Relaxed structures from a DFT study of the gas-phase protolysis SnClF + HF → SnF2 + HCl

They can include metastable forms and fragments. Learned potentials proposed many of the starting structures.

The reactants' complex (1 Cl, 2 F, 1 H and 1 Sn atoms, singlet), relaxed in ωB97X-D3(BJ):
5
pbc="F F F"
Sn 0.98 -0.762 0.636
Cl -1.258 -0.087 1.251
F 1.674 1.041 0.547
F -0.35 -0.233 -1.511
H -1.046 0.04 -0.923
